Computed values

With DD-PBE0 on HSE06 geometries, we obtain for the (Al_Si + Ni_i) complex in elemental silicon-I (charge 0, spin 1/2, about Cs symmetry, nucleus: Si with 4 Si at 2.34 to 2.36 Å, 4.48 Å from the atom with the most spin, mean of 2 alike) (remark: rough, as it's sensitive to the k-mesh; the isotropic part lacks core polarization) a ²⁹Si isotropic hyperfine coupling constant of -4.05 MHz and an anisotropic ²⁹Si hyperfine constant b (A∥ = a + 2b) of -2.58 MHz.